DFT results

amorphous InGaZnO4 of low density (5.24 g/cm³), O atom (bonded to 1 In and 2 Ga; 3.96 Å from the defect) at an O vacancy holding two H (charge +2; as one H on metal and a hydroxyl; the missing O was bonded to 2 Ga and 1 Zn; nearest metals Ga at 1.9 Å, Ga at 1.9 Å, Zn at 2.6 Å, In at 3.6 Å and Ga at 3.8 Å) | LAK on r2SCAN geometries (remark: such values missed their lab check; a learned potential made the glass) | C_Q(¹⁷O) 5.07 MHz
non-crystalline In–Ga–Zn oxide with [In]:[Ga]:[Zn] = 5:1:6, O atom (bonded to 1 In and 3 Zn at 1.93 to 2.17 Å), defect-free, melt-quenched sample 3 | r2SCAN (remark: such values missed their lab check; a learned potential made the glass) | C_Q(¹⁷O) -2.07 MHz | electric field gradient asymmetry parameter 0.72
Ga2O3 (amorphous), O atom (bonded to 4 Ga; 2.96 Å from the defect) at an O vacancy holding one H (charge -1; as H on metal; the missing O was bonded to 3 Ga; nearest metals Ga at 1.7 Å, Ga at 1.9 Å, Ga at 2.2 Å, Ga at 2.7 Å and Ga at 3.2 Å) | LAK on r2SCAN geometries (remark: such values missed their lab check; a learned potential made the glass; metals trap two of the electrons, and in HSE06 such forms are almost never as stable as charge +1; the sign means little, as η is near 1) | C_Q(¹⁷O) -2.13 MHz
non-crystalline In–Ga–Zn oxide with [In]:[Ga]:[Zn] = 1:2:1, O atom (bonded to 1 In and 2 Ga; 2.90 Å from the defect) at interstitial H (charge +1; as a hydroxyl; nearest metals Ga at 2.3 Å, Zn at 2.4 Å, Ga at 2.5 Å, Zn at 2.7 Å and Ga at 2.9 Å) | r2SCAN (remark: such values missed their lab check; a learned potential made the glass) | C_Q(¹⁷O) 4.52 MHz | electric field gradient asymmetry parameter 0.54
In2O3 (amorphous), O atom (bonded to 3 In at 2.03 to 2.13 Å) (the 2nd highest in coupling of 3 such), defect-free, melt-quenched sample 4 | r2SCAN (remark: such values missed their lab check; a learned potential made the glass) | C_Q(¹⁷O) 4.99 MHz | electric field gradient asymmetry parameter 0.45
amorphous In-Zn oxide (In:Zn = 1:1), O atom (bonded to 3 In and 1 Zn; to 2 In and 2 Zn without the defect; 3.58 Å from the defect) at an O vacancy holding one H (charge +1; as H on metal; the missing O was bonded to 3 In and 1 Zn; nearest metals In at 2.0 Å, In at 2.3 Å, In at 2.5 Å, Zn at 2.6 Å and Zn at 2.6 Å) | r2SCAN (remark: such values missed their lab check; a learned potential made the glass) | C_Q(¹⁷O) -1.21 MHz | electric field gradient asymmetry parameter 0.85
non-crystalline In–Ga–Zn oxide with [In]:[Ga]:[Zn] = 2:1:1, O atom (bonded to 2 In and 1 Zn at 1.96 to 2.09 Å), defect-free, melt-quenched sample 4 | r2SCAN (remark: such values missed their lab check; a learned potential made the glass) | C_Q(¹⁷O) 5.19 MHz | electric field gradient asymmetry parameter 0.39
non-crystalline In–Ga–Zn oxide with [In]:[Ga]:[Zn] = 4:1:1, O atom (bonded to 3 In and 1 Zn at 2.08 to 2.29 Å), defect-free, melt-quenched sample 3 | HSE06 on r2SCAN geometries (remark: such values missed their lab check; a learned potential made the glass) | C_Q(¹⁷O) 3.24 MHz
amorphous In-Ga-O with In:Ga = 3:1, O atom (bonded to 3 In and 1 Ga at 1.97 to 2.30 Å), defect-free, melt-quenched sample 2 | r2SCAN (remark: such values missed their lab check; a learned potential made the glass) | C_Q(¹⁷O) 2.34 MHz | electric field gradient asymmetry parameter 0.75
non-crystalline In–Ga–Zn oxide with [In]:[Ga]:[Zn] = 1:1:4, O atom (bonded to 1 Ga and 2 Zn; 2.70 Å from the defect) at interstitial H (charge -1; as H on metal; nearest metals Zn at 1.7 Å, Zn at 1.7 Å, In at 2.8 Å, Ga at 3.0 Å and Zn at 3.4 Å) | HSE06 on r2SCAN geometries (remark: such values missed their lab check; a learned potential made the glass; usually not the lowest form at this charge) | C_Q(¹⁷O) 4.80 MHz
non-crystalline In–Ga–Zn oxide with [In]:[Ga]:[Zn] = 1:1:2, O atom (bonded to 2 Ga and 1 Zn; 3.12 Å from the defect) (the higher in coupling of 2 such) at an O vacancy (charge +2; the missing O was bonded to 1 In and 2 Ga; nearest metals In at 2.2 Å, Ga at 3.0 Å, Ga at 3.0 Å, Zn at 3.1 Å and Ga at 3.4 Å) | LAK on r2SCAN geometries (remark: such values missed their lab check; a learned potential made the glass) | C_Q(¹⁷O) 3.87 MHz
non-crystalline In–Ga–Zn oxide with [In]:[Ga]:[Zn] = 3:1:1, O atom (bonded to 2 In, 1 Ga and 1 Zn; 3.04 Å from the defect) at interstitial H (charge +1; as a hydroxyl; nearest metals Ga at 2.4 Å, Zn at 2.7 Å, Zn at 2.8 Å, Zn at 2.9 Å and Ga at 3.0 Å) | LAK on r2SCAN geometries (remark: such values missed their lab check; a learned potential made the glass; the sign means little, as η is near 1) | C_Q(¹⁷O) 2.00 MHz
amorphous Ga-Zn-O with Ga:Zn = 1:5, O atom (bonded to 1 Ga and 2 Zn at 1.85 to 1.97 Å), defect-free, melt-quenched sample 2 | r2SCAN (remark: such values missed their lab check; a learned potential made the glass) | C_Q(¹⁷O) 6.02 MHz | electric field gradient asymmetry parameter 0.20
amorphous In-Ga-O with In:Ga = 2:1, O atom (bonded to 1 In and 2 Ga; 3.04 Å from the defect) at an O vacancy holding one H (charge +1; as H on metal; the missing O was bonded to 2 In and 1 Ga; nearest metals In at 1.9 Å, In at 2.1 Å, Ga at 2.6 Å, Ga at 3.1 Å and Ga at 3.3 Å) | LAK on r2SCAN geometries (remark: such values missed their lab check; a learned potential made the glass) | C_Q(¹⁷O) 4.92 MHz
amorphous Ga-Zn-O with Ga:Zn = 5:1, O atom (bonded to 3 Ga; 3.67 Å from the defect) at interstitial H (charge +1; as a hydroxyl; nearest metals Ga at 2.4 Å, Ga at 2.6 Å, Ga at 2.6 Å, Ga at 2.8 Å and Ga at 3.4 Å) | LAK on r2SCAN geometries (remark: such values missed their lab check; a learned potential made the glass; includes a lasting rearrangement of the glass) | C_Q(¹⁷O) 5.21 MHz
amorphous Ga-Zn-O with Ga:Zn = 1:2, O atom (bonded to 4 Zn; 3.04 Å from the defect) at interstitial H (charge -1; as H on metal; nearest metals Zn at 1.7 Å, Zn at 1.7 Å, Zn at 2.8 Å, Ga at 2.8 Å and Zn at 3.1 Å) | HSE06 on r2SCAN geometries (remark: such values missed their lab check; a learned potential made the glass; usually not the lowest form at this charge; the sign means little, as η is near 1) | C_Q(¹⁷O) -3.18 MHz
non-crystalline In–Ga–Zn oxide with [In]:[Ga]:[Zn] = 3:1:2, O atom (bonded to 4 In at 2.12 to 2.26 Å), defect-free, melt-quenched sample 7 | r2SCAN with semicore states (remark: such values missed their lab check; a learned potential made the glass) | C_Q(¹⁷O) -1.48 MHz
amorphous In-Ga-O with In:Ga = 1:2, O atom (bonded to 1 In and 2 Ga; 3.63 Å from the defect) at interstitial H (charge +1; as a hydroxyl; nearest metals Ga at 2.4 Å, In at 2.5 Å, Ga at 2.6 Å, In at 2.7 Å and Ga at 2.8 Å) | HSE06 on r2SCAN geometries (remark: such values missed their lab check; a learned potential made the glass) | C_Q(¹⁷O) 5.60 MHz
non-crystalline In–Ga–Zn oxide with [In]:[Ga]:[Zn] = 2:1:3, O atom (bonded to 3 In and 1 Zn at 2.07 to 2.37 Å), defect-free, melt-quenched sample 2 | r2SCAN (remark: such values missed their lab check; a learned potential made the glass) | C_Q(¹⁷O) 2.79 MHz | electric field gradient asymmetry parameter 0.29
amorphous In-Ga-Zn oxide (In:Ga:Zn = 1:3:2), O atom (bonded to 1 Ga and 2 Zn at 1.79 to 2.01 Å), defect-free, quenched sample 1 | r2SCAN with semicore states (remark: such values missed their lab check; a learned potential made the glass) | C_Q(¹⁷O) 3.49 MHz
amorphous In-Ga-O with In:Ga = 1:1, O atom (neighbours Ga at 1.81 Å (which has 4 O), In at 2.06 Å (6 O), In at 2.30 Å (6 O); 2.9 Å from the defect) at an O vacancy (charge 0; the missing O was bonded to 1 In and 2 Ga; nearest metals Ga at 1.6 Å, In at 2.2 Å, Ga at 3.1 Å, Ga at 3.7 Å and In at 3.8 Å) | HSE06 on r2SCAN geometries (remark: such values missed their lab check; a learned potential made the glass) | C_Q(¹⁷O) 6.02 MHz | electric field gradient asymmetry parameter 0.58
amorphous In-Ga-O with In:Ga = 1:5, O atom (bonded to 1 In and 2 Ga; 2.30 Å from the defect) at an O vacancy (charge 0; the missing O was bonded to 1 In and 3 Ga; nearest metals Ga at 1.3 Å, In at 2.2 Å, Ga at 2.4 Å, Ga at 3.0 Å and In at 3.5 Å) | r2SCAN (remark: such values missed their lab check; a learned potential made the glass) | C_Q(¹⁷O) 4.93 MHz | electric field gradient asymmetry parameter 0.57